DFT results

Within r2SCAN+rVV10, a free-standing (111)-cut slab of CaF₂-type CeO₂ (Fm-3m) containing 6 cation planes (1×2 cell, bare faces, 2 gadolinium in place of cerium and 1 oxygen vacancy per 102 Å² cell, dopants in the first cation layer from the surface) (remark: not checked against measurements) is found to have a mean effective coordination number of Gd of 5.85, a mean bond length of Gd of 2.295 Å, a mean Bader charge of Gd of 2.08 e, a shortest distance from Gd to Gd of 4.19 Å, a shortest distance from Gd to O vacancy of 2.56 Å and a mean change in the bond vectors far from the dopants of 0.00 Å.